Relaxed structures from a DFT study of the reaction Ge-O + HBr → Ge-Br + H-O of one molecule with one Ge-O bond in amorphous GeO2

They can include metastable forms, forms that only their symmetry keeps from distorting, and reference structures, such as a clean host or a free molecule. Many lattices were held, and may come from another functional. Learned potentials proposed many of the starting structures, and made any amorphous part.

A cell of the film with the gas or its products, at a minimum along the reaction's path (1 Br, 36 Ge, 1 H and 72 O atoms), relaxed in r2SCAN+rVV10:
110
Lattice="11.4426 -0.0676 -0.373 -0.0677 12.4195 0.459 -0.3731 0.459 12.6983" pbc="T T T"
O 5.987 0.037 -0.04
O 10.031 7.952 0.687
Ge 9.823 11.522 0.699
Ge 11.043 1.724 0.846
O 1.004 2.773 0.833
O 3.042 10.268 0.809
O 9.606 2.741 0.992
Ge 7.443 5.874 1.338
O 6.08 6.976 1.278
Ge 6.979 0.089 1.399
O 7.141 4.19 1.637
O 11.02 10.682 1.679
O 8.646 12.248 1.773
O 0.923 6.042 1.959
Ge 8.235 2.877 2.083
O 1.575 8.702 2.147
O 6.978 1.65 2.188
H 5.239 3.89 2.287
Ge 9.435 7.948 2.338
O 8.618 9.471 2.537
Ge 2.715 9.982 2.522
Br 3.85 3.929 2.649
O 8.5 6.485 2.596
O -0.027 0.944 2.744
O 6.288 11.204 2.841
Ge 0.939 7.388 3.09
O 4.099 9.315 3.321
O 10.815 7.748 3.384
O 2.001 11.318 3.399
Ge 0.262 11.647 3.415
O 8.982 3.182 3.636
Ge 7.428 10.137 3.642
O 6.615 8.759 4.294
O 1.951 7.405 4.524
O 11.098 10.88 4.529
O 6.926 4.865 4.613
Ge 4.92 8.489 4.604
O 4.814 6.736 4.702
O 8.198 11.093 4.876
Ge 8.206 3.76 5.088
O 0.806 5.239 5.662
Ge 6.028 5.924 5.673
Ge 9.755 11.067 5.653
O 7.434 2.369 5.828
O -0.145 2.668 5.838
O 9.853 0.196 5.995
O 9.404 4.586 6.088
Ge 1.306 6.862 6.073
O 1.29 0.349 6.211
Ge 11.122 4.181 6.195
O 4.596 9.152 6.196
O 7.152 7.055 6.41
O -0.17 7.621 6.594
Ge -0.171 1.183 6.763
O 9.77 9.834 6.89
O 5.246 5.031 6.969
O 2.108 9.993 7.093
O 2.617 7.19 7.196
Ge 6.613 2.05 7.326
O 4.85 2.162 7.304
Ge 3.355 8.778 7.366
Ge 10.512 8.392 7.533
O 7.017 0.382 7.658
Ge 1.956 11.607 7.753
O 11.12 1.563 8.093
Ge 7.554 7.323 8.093
O 0.261 4.357 8.232
O 9.291 7.326 8.19
O 3.47 12.202 8.373
Ge 3.797 1.427 8.498
O 2.371 2.427 8.537
O 7.023 3.316 8.501
Ge 5.925 4.705 8.56
O 6.851 8.848 8.587
O 4.006 8.81 8.984
O 0.743 11.511 9.018
Ge 0.761 2.882 9.065
O 6.877 6.07 9.135
O 0.175 8.727 9.245
O 8.61 11.069 9.522
O 4.526 4.443 9.587
Ge 7.126 11.982 9.646
Ge 5.554 9.222 9.699
O 5.764 10.932 10.036
O 4.441 1.23 10.113
Ge 0.666 10.164 10.124
O 7.27 0.829 10.416
O 8.867 8.509 10.745
O 0.546 3.124 10.769
O 2.234 10.027 10.893
Ge 9.262 10.213 10.901
O 10.965 10.576 10.994
Ge 5.81 1.43 11.185
O 5.661 8.387 11.232
Ge 4.565 4.183 11.332
O 5.944 3.124 11.646
O 10.432 6.189 11.821
O 3.152 3.288 11.874
Ge 9.163 7.366 12.048
Ge 1.481 3.785 12.1
O 1.639 5.533 12.147
O 4.838 5.687 12.135
O 10.37 0.972 12.286
O 0.733 8.338 12.322
O 8.553 10.95 12.325
O 7.732 6.443 12.401
Ge 4.854 7.405 12.431
Ge 2.194 9.332 12.515
O 3.281 7.996 12.833
Ge 0.554 6.685 12.888

A cell of the film with the gas or its products, at a minimum along the reaction's path (1 Br, 36 Ge, 1 H and 72 O atoms), relaxed in r2SCAN+rVV10:
110
Lattice="11.4426 -0.0676 -0.373 -0.0677 12.4195 0.459 -0.3731 0.459 12.6983" pbc="T T T"
O 10.811 0.741 -0.253
O 8.117 0.629 0.495
Ge 9.47 12.031 0.677
O 2.841 9.997 0.836
O 1.287 2.826 0.897
Ge 11.262 1.929 0.985
O 9.684 8.139 1.01
O 9.981 3.11 1.178
O 5.699 6.442 1.189
Ge 7.281 5.701 1.373
Ge 6.574 12.252 1.549
O 7.311 3.966 1.612
O 1.436 6.067 1.864
O 7.161 10.662 2.038
O 10.124 11.165 2.066
Ge 8.664 3.064 2.329
O 0.925 8.822 2.523
Ge 2.295 9.913 2.504
Br 5.189 0.654 2.629
O 8.02 6.528 2.728
Ge 9.375 7.631 2.666
O 0.037 1.177 2.911
O 8.234 1.464 2.919
O 1.646 11.445 3.028
Ge 0.929 7.175 3.129
O 10.744 6.735 3.283
O 3.684 9.442 3.437
Ge -0.016 11.833 3.468
Ge 7.632 10.059 3.618
O 9.05 9.02 3.652
O 9.215 3.934 3.754
H 8.019 1.495 3.874
O 6.357 9.046 4.164
O 4.757 6.885 4.584
O 1.939 7.277 4.556
Ge 4.729 8.649 4.568
O 6.783 4.895 4.75
O 11.081 11.053 4.657
O 8.103 11.304 4.759
Ge 8.234 4.022 5.191
O 7.582 2.404 5.594
O 11.073 2.735 5.624
Ge 5.91 6.109 5.645
Ge 9.62 11.172 5.641
O 0.727 5.307 5.954
O 9.745 0.269 6.051
Ge 1.225 6.96 6.136
O 1.193 0.481 6.18
O 4.542 9.181 6.229
O 7.087 7.211 6.349
Ge 11.17 1.186 6.437
Ge 10.994 4.286 6.443
O 9.292 4.78 6.383
O -0.193 7.936 6.447
O 9.511 9.902 6.835
O 5.054 5.296 6.95
Ge 6.687 2.055 7.079
O 4.921 2.217 7.092
O 2.083 10.086 7.124
O 2.506 7.304 7.282
O 7.085 0.385 7.433
Ge 10.397 8.528 7.445
Ge 3.314 8.857 7.426
Ge 1.931 11.739 7.677
Ge 7.538 7.328 8.044
O 7.113 3.435 8.104
O 9.281 7.356 8.114
O 11.09 1.562 8.161
O 3.487 12.342 8.152
Ge 3.811 1.566 8.3
O 2.33 2.503 8.293
Ge 5.9 4.703 8.372
O 0.147 4.364 8.478
O 6.911 8.832 8.676
O 6.87 6.025 9.025
O 4.043 8.795 9.012
O 0.78 11.67 9.004
Ge 0.793 2.842 9.089
O 0.035 8.899 9.171
O 4.597 4.087 9.376
O 8.639 11.099 9.489
Ge 7.146 12.01 9.453
Ge 5.581 9.262 9.719
O 5.756 11.003 9.853
O 4.324 1.324 9.952
O 7.186 0.924 10.144
Ge 0.609 10.297 10.053
O 0.789 2.868 10.822
O 2.189 10.009 10.766
Ge 5.722 1.345 11.017
O 8.912 8.665 10.956
Ge 9.278 10.388 10.966
O 10.993 10.711 10.991
Ge 4.666 4.133 11.146
O 4.96 5.829 11.338
O 5.661 8.6 11.349
O 5.936 3.003 11.606
O 1.395 5.548 11.868
O 3.285 3.501 12.008
Ge 1.571 3.815 12.065
O 10.275 6.303 12.243
Ge 4.855 7.312 12.24
Ge 9.053 7.558 12.309
Ge 2.176 9.222 12.328
O 8.535 11.26 12.276
O 0.631 8.372 12.38
O 7.596 6.606 12.499
O 3.211 7.831 12.499
O 5.262 12.626 12.754
Ge 0.539 6.688 12.875

A cell of the film after the reaction (1 Br, 36 Ge, 1 H and 72 O atoms), relaxed in r2SCAN+rVV10:
110
Lattice="11.4426 -0.0676 -0.373 -0.0677 12.4195 0.459 -0.3731 0.459 12.6983" pbc="T T T"
O 10.785 0.734 -0.264
O 8.092 0.619 0.491
Ge 9.446 12.025 0.671
O 1.269 2.816 0.885
O 2.917 9.94 0.872
Ge 11.24 1.925 0.971
O 9.682 8.15 1.017
O 9.96 3.107 1.165
O 5.715 6.493 1.197
Ge 7.281 5.715 1.381
Ge 6.553 12.232 1.539
O 7.294 3.979 1.613
O 1.456 6.07 1.877
O 7.151 10.647 2.035
O 10.101 11.157 2.059
Ge 8.646 3.066 2.321
O 0.933 8.82 2.528
Ge 2.302 9.911 2.519
Br 5.16 0.635 2.608
O 8.031 6.525 2.739
Ge 9.38 7.633 2.672
O 0.012 1.173 2.898
O 8.203 1.469 2.909
O 1.626 11.455 2.973
Ge 0.939 7.176 3.14
O 10.751 6.739 3.287
Ge -0.029 11.828 3.447
O 3.647 9.507 3.544
Ge 7.632 10.062 3.618
O 9.208 3.927 3.748
O 9.047 9.018 3.662
H 7.998 1.497 3.866
O 6.35 9.072 4.189
O 4.762 6.896 4.581
O 1.945 7.284 4.569
Ge 4.729 8.661 4.6
O 11.085 11.049 4.641
O 6.772 4.89 4.744
O 8.111 11.314 4.747
Ge 8.227 4.019 5.184
O 7.576 2.403 5.593
O 11.097 2.737 5.601
Ge 5.91 6.109 5.642
Ge 9.627 11.178 5.629
O 0.719 5.316 5.941
O 9.752 0.281 6.026
Ge 1.223 6.964 6.146
O 1.201 0.469 6.17
O 7.104 7.199 6.338
O 4.568 9.147 6.279
Ge 11.181 1.189 6.415
Ge 10.994 4.282 6.427
O 9.291 4.77 6.375
O -0.191 7.944 6.456
O 9.523 9.919 6.836
O 5.056 5.304 6.953
Ge 6.686 2.059 7.081
O 4.92 2.218 7.091
O 2.087 10.08 7.12
O 2.497 7.298 7.302
O 7.089 0.389 7.431
Ge 3.309 8.849 7.449
Ge 10.403 8.543 7.454
Ge 1.933 11.732 7.675
Ge 7.541 7.335 8.035
O 11.089 1.565 8.139
O 7.109 3.44 8.107
O 9.283 7.372 8.118
O 3.491 12.336 8.146
Ge 3.809 1.56 8.293
O 2.33 2.498 8.289
Ge 5.902 4.713 8.379
O 0.15 4.365 8.461
O 6.899 8.84 8.649
O 6.871 6.039 9.025
O 4.028 8.798 9.041
O 0.788 11.677 9.008
Ge 0.789 2.842 9.077
O 0.037 8.915 9.183
O 4.596 4.107 9.384
Ge 7.149 12.008 9.448
O 8.637 11.088 9.483
Ge 5.583 9.264 9.713
O 5.755 11.005 9.849
O 4.328 1.329 9.944
O 7.191 0.919 10.142
Ge 0.609 10.314 10.069
O 0.774 2.871 10.81
O 2.187 10.04 10.792
Ge 5.723 1.329 11.013
O 8.925 8.659 10.957
Ge 9.273 10.385 10.965
O 10.986 10.724 11.002
Ge 4.669 4.119 11.154
O 5.698 8.589 11.335
O 5.023 5.795 11.394
O 5.93 2.981 11.614
O 1.394 5.545 11.876
O 3.274 3.491 11.995
Ge 1.56 3.81 12.057
Ge 4.884 7.311 12.231
O 10.285 6.308 12.266
Ge 9.061 7.562 12.319
Ge 2.201 9.211 12.331
O 8.513 11.253 12.267
O 3.225 7.806 12.428
O 0.649 8.372 12.396
O 7.607 6.609 12.508
O 5.253 12.598 12.738
Ge 0.549 6.688 12.89

A cell of the film with the gas or its products, at a minimum along the reaction's path (1 Br, 36 Ge, 1 H and 72 O atoms), relaxed in r2SCAN+rVV10:
110
Lattice="11.8712 0.3366 -0.1429 0.3368 11.5012 -0.1644 -0.1429 -0.1642 11.8324" pbc="T T T"
O 8.33 4.343 -0.085
Ge 5.842 9.525 -0.124
O 2.425 9.65 -0.074
O 5.722 3.479 0.126
Ge 3.201 8.105 0.187
O 10.582 2.717 0.373
O 3.254 2.245 0.52
Ge 8.949 5.824 0.693
O 4.873 8.303 0.66
O 7.345 9.623 0.724
Ge 12.064 11.349 1.032
O 7.861 1.782 1.054
O 1.125 3.653 1.331
Ge 6.59 2.897 1.497
Ge 11.289 3.848 1.541
O 2.498 7.198 1.494
O 1.086 0.694 1.644
O 7.668 6.625 1.584
Ge 2.01 2.166 1.748
O 10.329 5.303 1.684
O 10.488 11.739 1.655
O 4.87 5.654 2.007
O 9.527 8.858 2.13
O 0.435 9.549 2.143
H 4.758 0.322 2.314
Ge 8.7 0.962 2.371
Ge 7.953 9.591 2.366
O 5.439 1.99 2.472
O 7.239 4.115 2.577
Ge 6.535 5.704 2.624
Br 4.371 10.713 2.734
Ge 3.557 6.586 2.753
O 8.008 11.253 2.899
Ge 11.037 9.145 2.975
O 11.533 3.049 3.092
O 2.737 2.169 3.346
O 11.578 7.503 3.283
O 4.329 7.929 3.585
O 8.929 2.053 3.71
O 2.304 5.779 3.717
O 7.101 8.957 3.737
Ge 4.401 2.421 3.822
O 4.505 4.12 4.304
O 6.568 6.325 4.26
Ge 10.398 2.739 4.358
Ge 5.875 7.951 4.418
Ge 1.054 6.78 4.454
O 10.666 10.053 4.455
O 1.798 8.338 4.86
O 9.901 4.271 5.066
O 5.001 1.58 5.257
O 11.098 1.691 5.58
O 7.137 3.526 5.583
Ge 3.887 4.547 5.902
O 0.287 6.037 5.858
O 3.867 6.288 5.908
O 2.239 4.027 6.12
O 5.59 8.453 6.074
Ge 10.469 9.789 6.182
Ge 8.639 4.098 6.27
Ge 5.945 2.534 6.418
Ge 1.77 9.101 6.425
O 2.298 10.764 6.375
O 9.367 8.439 6.485
O 8.356 5.678 6.947
O 12.011 9.373 6.918
O 9.88 11.298 6.903
Ge 1.078 4.982 7.011
Ge 4.408 7.53 7.011
Ge 10.242 1.422 7.107
O 4.842 3.728 7.126
O 9.095 2.755 7.352
O 2.98 8.41 7.535
O 6.657 1.428 7.567
Ge 9.106 7.118 7.612
O 2.173 1.65 7.757
O 0.083 3.757 7.761
Ge 2.863 11.455 7.891
O 1.892 5.967 8.216
O 5.212 6.693 8.298
O 4.503 10.926 8.292
O 11.359 1.514 8.458
O 10.582 6.693 8.478
Ge 0.792 2.361 8.593
O 7.973 7.587 8.85
Ge 7.127 1.86 9.216
O 6.58 3.536 9.344
O 1.934 11.042 9.345
Ge 6.388 7.229 9.473
O 0.721 8.392 9.582
Ge 1.49 6.803 9.695
O 4.04 1.695 9.812
O 8.744 1.856 9.936
O 10.314 4.229 9.909
Ge 4.783 0.122 9.968
O 6.497 0.462 10.066
Ge 10.619 5.95 10.082
O 5.956 8.811 10.061
O 1.363 2.825 10.191
O 3.807 4.331 10.349
Ge 1.212 9.861 10.402
Ge 5.572 4.347 10.538
O 3.023 7.047 10.508
Ge 3.038 2.781 10.746
O 0.415 5.84 10.71
O 6.261 5.962 10.698
Ge 9.376 3.138 10.926
O 11.743 10.928 11.13
O 9.487 6.662 11.243
O 4.823 10.847 11.353

A cell of the film with the gas or its products, at a minimum along the reaction's path (1 Br, 36 Ge, 1 H and 72 O atoms), relaxed in r2SCAN+rVV10:
110
Lattice="11.8712 0.3366 -0.1429 0.3368 11.5012 -0.1644 -0.1429 -0.1642 11.8324" pbc="T T T"
O 8.314 4.341 -0.149
Ge 5.845 9.554 -0.14
O 2.395 9.665 -0.033
O 5.705 3.445 0.1
Ge 3.21 8.138 0.221
O 10.53 2.693 0.398
O 3.212 2.21 0.49
Ge 8.925 5.819 0.634
O 7.36 9.714 0.686
O 4.856 8.423 0.755
O 7.836 1.767 1.041
Ge 12.042 11.341 1.031
O 1.077 3.639 1.261
Ge 6.54 2.857 1.491
Ge 11.252 3.858 1.527
O 7.625 6.625 1.492
O 2.485 7.161 1.465
O 10.442 11.689 1.622
O 1.062 0.67 1.739
Ge 1.972 2.171 1.722
O 10.287 5.309 1.655
O 4.845 5.624 1.983
O 0.371 9.51 2.114
O 9.436 8.779 2.24
Ge 7.913 9.628 2.346
Ge 8.693 0.977 2.358
O 5.423 1.934 2.459
O 7.226 4.109 2.521
Ge 6.524 5.695 2.554
Ge 3.505 6.513 2.737
O 8.041 11.261 2.945
Ge 10.995 9.123 2.988
O 11.53 3.104 3.094
Br 3.91 10.857 3.097
O 2.679 2.296 3.318
O 11.545 7.483 3.291
H 5.256 10.417 3.357
O 6.724 9.138 3.534
O 4.248 7.834 3.61
O 8.937 2.085 3.678
O 2.241 5.73 3.701
Ge 4.371 2.349 3.785
O 6.661 6.381 4.164
O 4.506 4.061 4.294
Ge 10.393 2.773 4.353
Ge 5.815 7.912 4.373
Ge 1.026 6.761 4.458
O 10.673 10.049 4.465
O 1.769 8.32 4.855
O 9.879 4.295 5.067
O 4.994 1.538 5.239
O 11.083 1.707 5.565
O 7.119 3.529 5.572
Ge 3.869 4.495 5.877
O 0.278 6.043 5.883
O 3.874 6.24 5.891
O 5.591 8.41 6.039
O 2.213 4.016 6.119
Ge 10.471 9.783 6.192
Ge 8.615 4.104 6.266
Ge 5.931 2.511 6.389
Ge 1.764 9.082 6.421
O 2.271 10.751 6.378
O 9.361 8.435 6.488
O 12.008 9.358 6.931
O 9.878 11.299 6.895
Ge 1.08 4.987 7.028
O 8.33 5.679 6.957
Ge 4.407 7.491 6.984
Ge 10.231 1.426 7.093
O 4.815 3.681 7.112
O 9.089 2.762 7.343
O 6.669 1.415 7.535
O 2.992 8.391 7.508
Ge 9.1 7.112 7.618
O 2.156 1.647 7.738
O 0.074 3.766 7.77
Ge 2.854 11.456 7.879
O 1.913 5.966 8.229
O 5.218 6.671 8.277
O 4.499 10.939 8.27
O 11.351 1.507 8.443
O 10.583 6.675 8.466
Ge 0.78 2.357 8.582
O 7.964 7.597 8.85
Ge 7.122 1.852 9.186
O 6.562 3.524 9.315
O 1.954 11.05 9.356
Ge 6.38 7.209 9.464
O 0.75 8.399 9.589
Ge 1.532 6.815 9.71
O 4.032 1.712 9.788
O 8.741 1.848 9.908
O 10.364 4.204 9.935
Ge 4.768 0.138 9.951
O 6.485 0.46 10.042
Ge 10.65 5.934 10.07
O 5.919 8.776 10.067
O 1.35 2.821 10.177
O 3.791 4.336 10.347
Ge 1.222 9.874 10.411
Ge 5.56 4.324 10.521
O 3.062 7.097 10.525
Ge 3.023 2.781 10.733
O 0.441 5.848 10.704
O 6.243 5.943 10.687
Ge 9.373 3.119 10.911
O 11.751 10.961 11.121
O 9.499 6.657 11.206
O 4.797 10.85 11.325

A cell of the film with the gas or its products, at a minimum along the reaction's path (1 Br, 36 Ge, 1 H and 72 O atoms), relaxed in r2SCAN+rVV10:
110
Lattice="11.8712 0.3366 -0.1429 0.3368 11.5012 -0.1644 -0.1429 -0.1642 11.8324" pbc="T T T"
Ge 5.842 9.543 -0.066
O 2.427 9.669 -0.061
O 8.261 4.306 0.014
O 5.623 3.578 0.189
Ge 3.19 8.127 0.253
O 3.18 2.102 0.466
O 10.484 2.721 0.509
Ge 8.888 5.858 0.679
O 4.837 8.399 0.789
O 7.324 9.727 0.799
O 7.805 1.767 0.963
Ge 12.034 11.312 0.981
O 1.092 3.633 1.157
Ge 6.694 3.03 1.415
O 10.352 11.571 1.384
Ge 11.296 3.936 1.53
O 10.338 5.401 1.591
O 7.599 6.641 1.565
O 2.466 7.232 1.555
Ge 1.942 2.16 1.71
O 0.891 0.753 1.784
H 5.386 1.099 2.032
O 4.826 5.676 2.101
O 0.379 9.51 2.102
Ge 8.758 0.997 2.246
O 9.453 8.816 2.223
O 5.521 1.995 2.419
Ge 7.947 9.689 2.438
O 7.204 4.146 2.644
Ge 6.5 5.744 2.661
Ge 3.522 6.631 2.821
O 8.085 11.364 2.935
Ge 11.015 9.101 2.975
Br 4.263 11.143 3.035
O 11.646 3.354 3.157
O 2.64 2.423 3.281
O 11.539 7.452 3.3
O 9.092 2.228 3.417
O 4.295 7.994 3.62
O 2.291 5.755 3.748
O 6.991 9.137 3.776
Ge 4.27 1.995 3.865
Ge 10.455 2.856 4.309
O 4.561 3.759 4.326
O 6.603 6.425 4.262
Ge 5.848 8.025 4.436
O 10.691 10.036 4.446
Ge 1.016 6.732 4.474
O 1.743 8.307 4.835
O 9.885 4.323 5.084
O 5.08 1.381 5.348
O 11.047 1.694 5.482
O 7.196 3.436 5.564
Ge 3.931 4.396 5.83
O 3.992 6.152 5.832
O 0.314 6.022 5.924
O 2.261 3.983 6.131
O 5.572 8.421 6.12
Ge 10.475 9.778 6.171
Ge 8.641 4.084 6.293
Ge 5.981 2.466 6.405
Ge 1.777 9.054 6.407
O 2.393 10.687 6.351
O 9.39 8.41 6.469
O 9.855 11.297 6.839
O 12.023 9.419 6.925
Ge 10.243 1.409 7.039
Ge 1.122 4.936 7.042
O 8.309 5.652 6.985
Ge 4.402 7.412 6.975
O 4.88 3.657 7.122
O 9.167 2.774 7.382
O 2.948 8.264 7.482
O 6.751 1.417 7.585
Ge 9.069 7.11 7.608
O 2.239 1.597 7.71
O 0.104 3.695 7.74
Ge 2.938 11.405 7.855
O 11.415 1.415 8.345
O 1.91 5.869 8.304
O 5.162 6.657 8.338
O 4.566 10.882 8.302
Ge 0.829 2.279 8.524
O 10.534 6.666 8.487
O 7.907 7.642 8.793
Ge 7.149 1.835 9.241
O 2.007 11.012 9.314
O 6.589 3.504 9.413
Ge 6.359 7.222 9.477
O 0.782 8.369 9.562
Ge 1.506 6.766 9.747
O 4.09 1.682 9.808
Ge 4.812 0.1 9.982
O 8.765 1.852 9.97
O 10.293 4.226 10.024
O 6.526 0.433 10.089
O 1.351 2.735 10.137
Ge 10.577 5.958 10.101
O 5.934 8.778 10.136
O 3.748 4.286 10.324
Ge 1.262 9.849 10.368
Ge 5.509 4.342 10.517
O 3.02 7.018 10.601
Ge 3.012 2.713 10.723
O 6.237 5.941 10.691
O 0.36 5.875 10.757
Ge 9.337 3.121 11.004
O 11.8 10.954 11.065
O 9.357 6.668 11.179
O 4.837 10.865 11.384

A cell of the film after the reaction (1 Br, 36 Ge, 1 H and 72 O atoms), relaxed in r2SCAN+rVV10:
110
Lattice="11.8712 0.3366 -0.1429 0.3368 11.5012 -0.1644 -0.1429 -0.1642 11.8324" pbc="T T T"
O 8.296 4.312 -0.056
Ge 5.83 9.558 -0.062
O 2.39 9.671 -0.052
O 5.751 3.452 0.018
Ge 3.18 8.143 0.251
O 10.532 2.712 0.358
O 3.236 2.321 0.58
Ge 8.897 5.82 0.704
O 4.816 8.433 0.802
O 7.343 9.634 0.77
Ge 12.03 11.309 1.009
O 7.864 1.733 1.087
O 1.055 3.666 1.265
O 1.054 0.694 1.396
H 4.485 2.112 1.411
Ge 6.654 2.936 1.391
Ge 11.232 3.854 1.516
O 2.464 7.199 1.525
O 7.597 6.582 1.591
O 10.264 5.295 1.71
O 10.497 11.753 1.698
Ge 1.894 2.176 1.76
O 4.816 5.608 2.048
O 5.215 2.094 2.138
O 9.507 8.859 2.179
O 0.418 9.533 2.152
Ge 8.71 0.962 2.433
Ge 7.939 9.61 2.417
O 7.189 4.06 2.602
Ge 6.482 5.657 2.649
Ge 3.52 6.577 2.78
O 11.52 3.008 3.039
Ge 11.03 9.139 3.007
O 8.014 11.265 2.967
Br 4.271 11.046 3.17
O 2.591 2.259 3.338
O 11.547 7.49 3.34
O 4.306 7.923 3.592
O 8.94 2.08 3.749
O 2.278 5.754 3.741
Ge 4.308 1.885 3.79
O 7.065 8.96 3.764
O 4.484 3.687 4.269
O 6.546 6.303 4.263
Ge 10.432 2.761 4.364
Ge 5.849 7.932 4.424
Ge 1.046 6.772 4.487
O 10.674 10.083 4.465
O 1.789 8.342 4.836
O 5.439 1.383 5.09
O 9.976 4.315 5.051
O 11.14 1.72 5.586
O 7.199 3.662 5.598
Ge 3.874 4.306 5.781
O 3.965 6.066 5.858
O 0.348 6.08 5.951
O 2.194 3.951 6.104
O 5.573 8.338 6.103
Ge 10.5 9.838 6.197
Ge 6.077 2.494 6.289
Ge 8.717 4.177 6.272
Ge 1.805 9.07 6.42
O 2.361 10.724 6.421
O 9.385 8.507 6.525
O 12.043 9.412 6.918
O 9.908 11.348 6.908
O 4.803 3.477 7.031
Ge 1.135 4.961 7.047
O 8.433 5.751 6.953
Ge 4.399 7.342 6.971
Ge 10.271 1.467 7.112
O 9.173 2.837 7.35
O 6.818 1.438 7.487
O 2.977 8.251 7.47
Ge 9.116 7.198 7.656
O 2.168 1.634 7.792
O 0.099 3.775 7.813
Ge 2.853 11.442 7.944
O 1.968 5.864 8.305
O 5.193 6.625 8.341
O 4.487 10.907 8.357
O 11.358 1.532 8.49
Ge 0.799 2.365 8.627
O 10.577 6.786 8.551
O 7.927 7.665 8.846
Ge 7.136 1.888 9.147
O 6.578 3.567 9.26
O 1.895 11.052 9.385
Ge 6.36 7.252 9.482
O 0.8 8.367 9.538
Ge 1.546 6.777 9.734
O 4.022 1.692 9.855
O 8.736 1.885 9.905
O 10.298 4.284 9.936
Ge 4.796 0.134 9.999
O 6.5 0.508 10.026
Ge 10.622 6.002 10.127
O 5.884 8.798 10.129
O 1.363 2.823 10.234
O 3.801 4.348 10.334
Ge 1.182 9.838 10.408
Ge 5.571 4.369 10.456
O 3.055 7.054 10.587
O 6.281 5.964 10.698
Ge 3.039 2.803 10.76
O 0.418 5.878 10.762
Ge 9.36 3.155 10.901
O 11.651 10.798 11.125
O 9.449 6.671 11.277
O 4.865 10.908 11.412

A cell of the film after the gas was taken out (36 Ge and 72 O atoms), relaxed in r2SCAN+rVV10:
108
Lattice="11.8712 0.3366 -0.1429 0.3368 11.5012 -0.1644 -0.1429 -0.1642 11.8324" pbc="T T T"
O 8.366 4.364 -0.092
Ge 5.852 9.574 -0.149
O 2.389 9.662 -0.064
O 5.734 3.493 0.136
Ge 3.22 8.147 0.201
O 10.624 2.702 0.377
O 3.284 2.204 0.509
Ge 9.009 5.817 0.712
O 7.374 9.71 0.664
O 4.846 8.477 0.77
O 7.923 1.843 1.044
Ge 12.047 11.286 1.008
O 1.189 3.568 1.393
O 2.477 7.178 1.438
Ge 6.594 2.891 1.504
O 1.104 0.604 1.584
Ge 11.341 3.802 1.569
O 7.695 6.624 1.55
Ge 2.059 2.049 1.749
O 10.371 5.255 1.715
O 10.503 11.741 1.664
O 4.849 5.715 2.004
O 0.365 9.483 2.128
O 9.434 8.823 2.233
Ge 7.901 9.662 2.337
Ge 8.728 1.003 2.365
O 5.503 1.895 2.439
O 7.194 4.136 2.59
Ge 6.528 5.742 2.584
Ge 3.499 6.604 2.743
O 8.043 11.3 2.905
Ge 10.977 9.134 3.014
O 11.565 3.001 3.124
O 2.831 1.854 3.316
O 11.504 7.487 3.334
O 6.747 9.186 3.541
O 4.194 7.979 3.582
O 8.942 2.088 3.713
O 2.246 5.786 3.701
Ge 4.465 2.293 3.778
O 4.433 4.013 4.226
O 6.58 6.451 4.185
Ge 5.77 8.018 4.348
Ge 10.414 2.743 4.386
Ge 1.008 6.779 4.474
O 10.652 10.065 4.488
O 1.731 8.349 4.856
O 9.924 4.284 5.083
O 5.102 1.508 5.226
O 11.089 1.691 5.618
O 7.136 3.575 5.598
Ge 3.857 4.478 5.827
O 3.913 6.223 5.847
O 0.293 6.071 5.923
O 5.541 8.462 6.03
O 2.194 4.018 6.068
Ge 10.472 9.82 6.221
Ge 8.65 4.129 6.279
Ge 5.971 2.518 6.397
Ge 1.774 9.098 6.427
O 2.356 10.742 6.365
O 9.383 8.463 6.544
O 9.855 11.321 6.934
Ge 1.094 4.976 7.031
O 8.379 5.711 6.955
Ge 4.41 7.477 6.963
O 12.025 9.453 6.956
Ge 10.222 1.441 7.143
O 4.791 3.656 7.064
O 9.092 2.79 7.369
O 2.972 8.338 7.501
O 6.689 1.444 7.572
Ge 9.129 7.131 7.661
O 2.136 1.646 7.755
O 0.087 3.766 7.787
Ge 2.86 11.459 7.888
O 1.973 5.903 8.24
O 5.249 6.673 8.252
O 4.503 10.953 8.3
O 11.332 1.529 8.5
O 10.611 6.699 8.51
Ge 0.776 2.361 8.621
O 7.989 7.577 8.906
Ge 7.128 1.899 9.223
O 6.55 3.565 9.337
O 1.915 11.023 9.328
Ge 6.378 7.223 9.466
O 0.77 8.347 9.566
Ge 1.582 6.781 9.702
O 4.028 1.739 9.785
O 8.746 1.886 9.938
O 10.365 4.227 9.937
Ge 4.774 0.173 9.968
O 6.488 0.507 10.078
Ge 10.693 5.945 10.107
O 5.901 8.792 10.055
O 1.352 2.814 10.219
O 3.785 4.352 10.391
Ge 1.199 9.837 10.383
O 3.108 7.1 10.509
Ge 5.554 4.362 10.553
O 0.5 5.815 10.711
O 6.225 5.982 10.712
Ge 3.029 2.789 10.763
Ge 9.408 3.14 10.944
O 11.7 10.863 11.106
O 9.59 6.664 11.293
O 4.804 10.876 11.337
